Computed values

Compound	Case	Functional	Remark	Result
crystalline ZnTe (F-43m) containing 6.25 As_Te impurities per hundred Te sites (1.1×10²¹ cm⁻³)	non-SOC calculation, ordered array of charge-neutral dopants, undoped r2SCAN+rVV10 cell parameters	TASK on r²SCAN geometries	the same calculation in HSE06 missed its lab check	ΔEBM (pristine host, rigid-band model, equal hole density) 0.452 eV; optical effective mass m*_opt (undoped host, rigid bands, same hole concentration) 0.537 m0; unscreened plasmon energy of the undoped host at matched hole density in the rigid-band approximation (RBA) 1.69 eV
cubic ZnS (F-43m) with Br at 6.25% of the S positions and a dopant density of 1.6 × 10²¹ /cm³	periodic dopants in the neutral charge state, lattice vectors of the r2SCAN-relaxed undoped host, spin-orbit effects omitted	r2SCAN	the same calculation in HSE06 missed its lab check	Burstein–Moss shift ΔEBM (undoped host, rigid bands, same electron concentration) 1.323 eV; electron optical mass (pristine host, rigid-band model, same carrier concentration) 0.505 m0; unscreened free-carrier plasma energy from rigid filling of the undoped host's conduction bands to the same electron concentration 2.09 eV
InGaZnO4 (R3m) with P on 11.1% of the Zn sites (1.4×10²¹ cm⁻³)	crystal with Ga and Zn in separate layers, periodic array of neutral dopants, at the undoped r2SCAN lattice, site symmetry m, no spin-orbit coupling	TASK on r²SCAN geometries	the same calculation in HSE06 missed its lab check; the host is distorted throughout the cell; another form is close in energy, and other methods may prefer it	Burstein–Moss shift ΔEBM (undoped host, rigid bands, same electron concentration) 1.265 eV; electron optical mass (pristine host, rigid-band model, same carrier concentration) 0.476 m0; unscreened free-carrier plasma energy from rigid filling of the undoped host's conduction bands to the same electron concentration 1.99 eV
InGaZnO₄ (space group R3m) with 1.56% I substitution on the O sublattice (7.7×10²⁰ cm⁻³)	Ga and Zn in separate layers, periodic neutral dopants, site beside 1 Ga and 3 Zn, undoped r2SCAN lattice, no SOC	LAK on r²SCAN geometries	the same calculation in HSE06 missed its lab check	Burstein–Moss shift ΔEBM (undoped host, rigid bands, same electron concentration) 0.979 eV; electron optical mass (pristine host, rigid-band model, same carrier concentration) 0.394 m0; unscreened free-carrier plasma energy from rigid filling of the undoped host's conduction bands to the same electron concentration 1.64 eV